{"compound": "WBaO₄", "space_group": "C2/c", "system": "substitutional S impurity at the O site (S_O), substitution level 1/16", "method": "HISS", "calculated largest gap near EF [eV]": 5.324, "calculated electronic gap between occupied and empty levels [eV]": 5.324}
{"compound": "HfVS4", "space_group": "P-3m1", "system": "neutral Hf-on-V antisite, 36-atom cell, from the pure elements", "method": "LDA", "remark": "doubtful: it includes the strain energy of another functional's geometry", "formation enthalpy [eV]": -2.75}
{"compound": "ZrSrGe₂O₇", "space_group": "C2", "system": "substitutional Cl impurity at the O site (Cl_O) (site 3 of 4), substitution level 1/21", "method": "HSE06", "unit-cell parameter a [Å]": 7.264, "b-axis lattice constant [Å]": 9.062, "c lattice constant [Å]": 4.988, "average distance from the dopant site to its nearest neighbor [Å]": 2.568, "relative change in volume per atom [%]": 4.387}
{"compound": "Fe₂MnC", "space_group": "P2₁/c", "method": "MVS", "net spin moment [μB per atom]": 1.71}
{"compound": "Zr4NbC4", "space_group": "I4/m", "method": "MGGAC", "average DOS within approximately ±0.2 eV of the Fermi level [states/eV per atom]": 0.471}
{"compound": "Cs2OsO2F4", "space_group": "C2/m", "system": "(010) surface, 12.6 Å film", "method": "HSEsol+SOC", "calculated energy gap [eV]": 2.70}
{"compound": "CuFrAs", "space_group": "C2/m", "system": "(010) slab, 6.2 Å thin film", "method": "HSE06", "remark": "doubtful: it includes the strain energy of another functional's geometry", "surface energy [J m-2]": 0.37}
{"compound": "Sn₇Co₃", "space_group": "Im3̄m", "system": "neutral vacant Sn site (Va_Sn) (4-fold site), 40 atoms per supercell", "method": "HSE06", "average DOS within approximately ±0.4 eV of the Fermi level [states/eV per atom]": 0.318}